Simulation summary

Formula, Symmetry, Functional, Remark, ΔE_mix vs. I4/mmm SrFe2As2 and I4/mmm CaFe2As2 [meV per atom]
SrCaFe4As4, Cmmm, LAK, doubtful: it includes the strain energy of another functional's geometry, 13.07